Calculated properties

[LC-ωPBE] Ca3PBr2Cl in P4/mmm: formation energy referenced to the Pm-3m phases of Ca3PBr3 and Ca3PCl3 = 4.478 meV per atom